We ran HISS on V_As near the HfO2/GaAs(001) interface (Ga-terminated GaAs) (7.6 Å into the GaAs from interface 1, the upper cation-terminated (001) face of GaAs against HfO2, site bonded to 4 Ga) (remark: one site in one model; a metastable level in HSE06; the same calculation in HSE06 missed its lab check) and found that its transition level above valence band of GaAs (+3/+2) is 0.18 eV, its transition level above valence band of GaAs (+1/0) is 0.93 eV and its transition level above valence band of GaAs (0/-1) is 0.87 eV.